First-principles data

With ωB97X-D3(BJ), we obtain for gaseous GaH2(OiPr)⁻ (doublet, anion of: dihydrido(isopropoxo)gallium) a smallest gallium–hydrogen internuclear separation (central atom to ligand) of 1.617 Å, a maximum centre-to-ligand Ga–H distance of 1.630 Å, an internuclear separation R(Ga–O) of 1.895 Å, a H–Ga–H valence angle of 115 deg and an angle between the Ga–H and Ga–O bonds of 106 deg. With ωB97X-D3(BJ), we obtain for gaseous GaH3(AsH3)⁺ (doublet, cation of: (arsine)trihydridogallium) a smallest gallium–hydrogen internuclear separation (central atom to ligand) of 1.527 Å, a maximum centre-to-ligand Ga–H distance of 1.653 Å, an internuclear separation R(Ga–As) of 2.483 Å, a minimum bond angle θ(As–Ga–H) of 104 deg, a widest As–Ga–H angle of 115 deg and a smallest angle between two Ga–H bonds at the same Ga atom of 56 deg.